Within r2SCAN, orthorhombic AgAlO2 (silver aluminum oxide) (Pna2_1) (+1.5% axial strain in the [010] direction) is found to have a strong optical absorption onset E_onset at 10 μm⁻¹ of 4.085 eV, a reflectance at 589 nm of 11.43 %, a n at 589 nm of 2.014, a k (589 nm) of 0.104, a n at 193 nm of 2.076 and a k (193 nm) of 0.538. Within HSE06, monoclinic gold zinc iodide (AuZnI3) (C2/m) (cell parameters taken from InZnI3) (remark: doubtful: a control may not isolate what it is meant to, or may not be quite as described) is found to have a strong optical absorption onset E_onset at 10 μm⁻¹ of 3.498 eV, a reflectance at 589 nm of 14.22 %, a n at 589 nm of 2.211, a k (589 nm) of 0.000, a n at 193 nm of 2.113 and a k (193 nm) of 1.287. Within LAK, orthorhombic rubidium silver zirconium selenide (Rb2Ag2ZrSe4) (C222) (at a pressure of 2 GPa) is found to have a strong optical absorption onset E_onset at 10 μm⁻¹ of 3.015 eV, a reflectance at 589 nm of 19.19 %, a n at 589 nm of 2.559, a k (589 nm) of 0.000, a n at 193 nm of 1.822 and a k (193 nm) of 1.119. BaZrF6 (Fm-3m) (-1.5% biaxial strain in the (110) plane) was studied in r2SCAN, where its strong optical absorption onset E_onset at 10 μm⁻¹ equals 8.112 eV, its reflectance at 589 nm equals 2.627 %, its n at 589 nm equals 1.387, its k (589 nm) equals 0.000, its n at 193 nm equals 1.527 and its k (193 nm) equals 0.000. Within r2SCAN, Au2InAlSSe3 (P1) is found to have a strong optical absorption onset E_onset at 10 μm⁻¹ of 2.813 eV, a reflectance at 589 nm of 25.83 %, a n at 589 nm of 3.067, a k (589 nm) of 0.019, a n at 193 nm of 1.874 and a k (193 nm) of 1.901. trigonal lithium silver lutetium telluride (Li3AgLu4Te8) (P-3m1) was studied in r²SCANh, where its strong optical absorption onset E_onset at 10 μm⁻¹ equals 2.654 eV, its reflectance at 589 nm equals 27.91 %, its n at 589 nm equals 3.239, its k (589 nm) equals 0.061, its n at 193 nm equals 2.216 and its k (193 nm) equals 2.339. Within PBEsol, orthorhombic Ag1 Cl1 H2 O1 (Pmma) ((001) biaxial strain, ε = -2%) is found to have a strong optical absorption onset E_onset at 10 μm⁻¹ of 3.815 eV, a reflectance at 589 nm of 12.09 %, a n at 589 nm of 2.066, a k (589 nm) of 0.015, a n at 193 nm of 1.944 and a k (193 nm) of 0.730. Ca2SiSe4 (Cmmm) was studied in GW (G₀W₀@r²SCAN), where its strong optical absorption onset E_onset at 10 μm⁻¹ equals 3.380 eV, its reflectance at 589 nm equals 19.09 %, its n at 589 nm equals 2.546, its k (589 nm) equals 0.119, its n at 193 nm equals 3.112 and its k (193 nm) equals 1.704. monoclinic Ag1 O8 S2 Y1 (C2/m) was studied in HSE06, where its strong optical absorption onset E_onset at 10 μm⁻¹ equals 7.755 eV, its reflectance at 589 nm equals 5.326 %, its n at 589 nm equals 1.600, its k (589 nm) equals 0.000, its n at 193 nm equals 1.785 and its k (193 nm) equals 0.016. coesite (silicon dioxide) ((100) biaxial strain, ε = -1%) was studied in r2SCAN, where its strong optical absorption onset E_onset at 10 μm⁻¹ equals 8.452 eV, its reflectance at 589 nm equals 5.184 %, its n at 589 nm equals 1.590, its k (589 nm) equals 0.000, its n at 193 nm equals 1.728 and its k (193 nm) equals 0.000. As measured, unstrained SiO2 (moganite, C2/c) has a refractive index of 1.52 (at 589 nm, mean index). Within rVV10, tetragonal CCl4 (tetrachloromethane) (I-42m) is found to have a strong optical absorption onset E_onset at 10 μm⁻¹ of 5.262 eV, a reflectance at 589 nm of 9.721 %, a n at 589 nm of 1.906, a k (589 nm) of 0.000, a n at 193 nm of 2.474 and a k (193 nm) of 0.773. Within HSE06, rhombohedral lanthanum molybdenum tungsten nitride (La2MoWN6) (R3) (cell parameters taken from Lu2MoWN6) is found to have a strong optical absorption onset E_onset at 10 μm⁻¹ of 2.312 eV, a reflectance at 589 nm of 38.55 %, a n at 589 nm of 4.266, a k (589 nm) of 0.199, a n at 193 nm of 1.857 and a k (193 nm) of 1.516. Within SCAN, cotunnite HfO2 (Pnma) (+2% uniaxial strain along [010]) is found to have a strong optical absorption onset E_onset at 10 μm⁻¹ of 5.575 eV, a reflectance at 589 nm of 16.16 %, a n at 589 nm of 2.344, a k (589 nm) of 0.000, a n at 193 nm of 3.317 and a k (193 nm) of 0.703. When unstrained HfO2 (phase not stated) is measured, the refractive index is 1.95 (infrared). Within LDA, monoclinic Ge1 Pd2 S6 (C2/m) is found to have a strong optical absorption onset E_onset at 10 μm⁻¹ of 1.169 eV, a reflectance at 589 nm of 52.32 %, a n at 589 nm of 4.014, a k (589 nm) of 2.922, a n at 193 nm of 2.046 and a k (193 nm) of 1.557. cubic SiI4 (tetraiodosilane) (I-43m) was studied in r²SCAN+D4, where its strong optical absorption onset E_onset at 10 μm⁻¹ equals 3.809 eV, its reflectance at 589 nm equals 11.37 %, its n at 589 nm equals 2.018, its k (589 nm) equals 0.000, its n at 193 nm equals 1.569 and its k (193 nm) equals 1.411. Within r2SCAN, tetragonal Ge1 Li2 Se4 Sr1 (I-42m) (at a pressure of 1 GPa) is found to have a strong optical absorption onset E_onset at 10 μm⁻¹ of 3.245 eV, a reflectance at 589 nm of 19.92 %, a n at 589 nm of 2.612, a k (589 nm) of 0.005, a n at 193 nm of 2.035 and a k (193 nm) of 1.887. tetragonal Sr2AlTaO6 (strontium aluminum tantalate) (P4/mmm) (P4/mmm configuration, 67% heteroatomic pairs) was studied in HSE06, where its strong optical absorption onset E_onset at 10 μm⁻¹ equals 5.257 eV, its reflectance at 589 nm equals 10.91 %, its n at 589 nm equals 1.987, its k (589 nm) equals 0.000, its n at 193 nm equals 2.507 and its k (193 nm) equals 0.603. Within r²SCAN+rVV10, trigonal Bi1 Br1 Po1 (P3m1) (+2% axial strain in the [11-20] direction) is found to have a strong optical absorption onset E_onset at 10 μm⁻¹ of 1.831 eV, a reflectance at 589 nm of 42.41 %, a n at 589 nm of 4.564, a k (589 nm) of 0.861, a n at 193 nm of 0.673 and a k (193 nm) of 1.285. CaCu2GeS4 (I-42m) was studied in AK13, where its strong optical absorption onset E_onset at 10 μm⁻¹ equals 2.341 eV, its reflectance at 589 nm equals 23.00 %, its n at 589 nm equals 2.842, its k (589 nm) equals 0.032, its n at 193 nm equals 2.516 and its k (193 nm) equals 0.684. rhombohedral Nb2Os3Sn2 intermetallic (R3m) (-3% axial strain in the [0001] direction) was studied in r2SCAN, where its strong optical absorption onset E_onset at 10 μm⁻¹ equals 1.363 eV, its reflectance at 589 nm equals 55.13 %, its n at 589 nm equals 5.735, its k (589 nm) equals 2.401, its n at 193 nm equals 1.567 and its k (193 nm) equals 2.591. Within B3PW91, monoclinic Cu2 Fr1 Li1 Na2 P2 (C2/m) (at a pressure of 4 GPa) (remark: doubtful) is found to have a strong optical absorption onset E_onset at 10 μm⁻¹ of 2.163 eV, a reflectance at 589 nm of 32.15 %, a n at 589 nm of 3.574, a k (589 nm) of 0.384, a n at 193 nm of 1.552 and a k (193 nm) of 1.835. magnesium metasilicate ilmenite ((11-20) biaxial strain, ε = +3%) was studied in HSE06, where its strong optical absorption onset E_onset at 10 μm⁻¹ equals 8.371 eV, its reflectance at 589 nm equals 6.214 %, its n at 589 nm equals 1.664, its k (589 nm) equals 0.000, its n at 193 nm equals 1.799 and its k (193 nm) equals 0.000. In experiments on unstrained MgSiO3 (clinoenstatite), the refractive index is 1.66 (at 589 nm, single value). orthorhombic ordered Cd0.75Hg0.25S (Amm2) ((010) biaxial strain, ε = +1.5%) was studied in PBEsol, where its strong optical absorption onset E_onset at 10 μm⁻¹ equals 2.232 eV, its reflectance at 589 nm equals 22.82 %, its n at 589 nm equals 2.765, its k (589 nm) equals 0.394, its n at 193 nm equals 2.347 and its k (193 nm) equals 1.601. Within r²SCAN+D3(BJ), monoclinic magnesium aluminum phosphide (Mg3Al2P4) (C2/c) is found to have a strong optical absorption onset E_onset at 10 μm⁻¹ of 3.136 eV, a reflectance at 589 nm of 28.00 %, a n at 589 nm of 3.248, a k (589 nm) of 0.002, a n at 193 nm of 1.665 and a k (193 nm) of 2.876.